harmonic transition-state theory on RPBE//rev-vdW-DF2 run on reaction Ru(CH3C(CH2)CC(CH2)CH3)(dmpd)* → Ru(dmpd)* + CH3C(CH2)CC(CH2)CH3* on Ru(10-11), dmpd: 2,4-dimethylpentadienyl finished: log10 of the backward rate constant in site⁻¹ s⁻¹ at 300 °C and unit coverages = 1.5